DFT results

At the PBE+D3(BJ) level, TaPtSe4 (space group P2/m, monoclinic) shows a formation energy of -0.4 eV per atom.
Experimentally, SiC (phase not stated) has a formation enthalpy of -65.3 kJ/mol (298 K). At the revPBE level, 2H-SiC (space group P63mc) (remark: doubtful: it includes the strain energy of another functional's geometry) shows a formation energy of -0.3 eV per atom.
At the PBE+U level, Ba2Sr2V2O9 (space group P63/m, hexagonal) shows a formation energy of -2.9 eV per atom.
At the PBE level, Ta2WNbP4 (space group P3m1, trigonal) (remark: doubtful: it includes the strain energy of another functional's geometry) shows a formation energy of -0.8 eV per atom.
According to optB88-vdW, ScBiSe2Te (space group R3m, rhombohedral) has a formation energy of -1.0 eV per atom.
Experimentally, BaS (cubic, Fm-3m) has a formation enthalpy of -463.6 kJ/mol (298 K). At the LDA level, BaS (space group P63/mmc, hexagonal) (initial structure: NiAs type) shows a formation energy of -2.2 eV per atom.
Measurements on InSb (F-43m) find a formation enthalpy of -7.44 kcal/mol (298 K). At the rev-vdW-DF2 level, InSb (space group P4/nmm) shows a formation energy of 0.1 eV per atom.
According to r2SCAN+rVV10, CdGe2SiTe5 (space group P3m1, trigonal) (remark: doubtful: it includes the strain energy of another functional's geometry) has a formation energy of 0.0 eV per atom.
At the PBEsol level, KLiZnS2 (space group I-4m2, tetragonal) shows a formation energy of -1.1 eV per atom.
At the PBEsol level, ordered Hf0.5Zr0.5TaO4 (space group C222, orthorhombic) (remark: doubtful: it includes the strain energy of another functional's geometry) shows a formation energy of -3.0 eV per atom.
At the r²SCAN level, ordered Sc0.5In0.5N (space group Pna21, orthorhombic) shows a formation energy of -1.0 eV per atom.
According to PBEsol, PtCoSe2 (space group R-3m, rhombohedral) has a formation energy of 0.1 eV per atom.